[LAK] Hf₅ZrN₆ (No. 187): near-Fermi-level density of states (DOS, window half-width ≈ 0.4 eV) = 0.228 states/eV per atom
[PBEsol] TeSe (No. 1), P1-ordered, unlike-pair fraction 33% (remark: doubtful: the gap is so narrow that the bands may be crossed or inverted): calculated VBM–CBM gap = 0.10 eV; vs experiment: Se0.5Te0.5 (alloy, P3121): optical gap = 0.75 eV (approximate, nominal composition, optical absorption)
[PBE] La₄InSnSi₄ (No. 83), under 6 GPa: ΔV/V = -8.252 %
[HSE06@PBE] WMoSe3Te (P3m1), -0.75% uniaxial strain along [1-100]: calculated VBM–CBM gap = 1.07 eV